Simulation summary

Mo(N(CH3)2)4 adsorbed on Mo(110) precovered with 9.1 NH per nm², 1.75 nm² cell by optB88-vdW//rev-vdW-DF2 (remark: the same calculation in rev-vdW-DF2 missed its lab check on clean surfaces; the layer rearranges into a higher form than its reference, and a lower one may exist; an adsorbed state may be short-lived) => adsorption energy penalty vs. the clean surface (positive = weaker binding) 2.70 eV
SiH3SiH2 adsorbed on O-precovered Ru(0001) with 11.8 O atoms per nm², 1.02 nm² cell by r2SCAN+rVV10//rev-vdW-DF2 (remark: the same calculation in rev-vdW-DF2 missed its lab check on clean surfaces; an adsorbate has partly split; an adsorbed state may be short-lived) => adsorption energy penalty vs. the clean surface (positive = weaker binding) 3.98 eV